DFT results

compound, space group, case, method, result
BaInTeO6, P312, -, MACE-MPA-0 (machine-learned potential), formation energy -1.72 eV per atom
Ru5Rh, C2/m, -, GGA-PBEsol, "near-Fermi-level density of states (DOS, window half-width ≈ 0.4 eV) 0.866 states/eV per atom"
NdNi2Sb2, "P4/nmm, #129", -, GGA-PBEsol, volume 19.2 Å³/atom
Pt3In, C2/m, "Ge substituting for In, 1 in 8", r²SCAN, "near-Fermi-level density of states (DOS, window half-width ≈ 0.4 eV) 0.575 states/eV per atom"
Ru3Al2B2, "Cmmm, #65", "gallium-for-aluminum substitution, substitution level 1/10", r²SCAN+SOC, "near-Fermi-level density of states (DOS, window half-width ≈ 0.4 eV) 0.391 states/eV per atom"
BaSr2AlO4F, "I4/mcm, #140", "germanium-for-aluminum substitution, substitution level 1/4", GGA-PBEsol, total magnetization of the cell 0.999 μB; maximum spin magnetic moment on a single atom 0.145 μB
Hf3ZrSeTe7, -, isolated sheet, GGA-PBEsol, work function Φ 4.85 eV
Fe2As2TeSe, "P-1, #2", -, mBEEF, computed bandgap 0.90 eV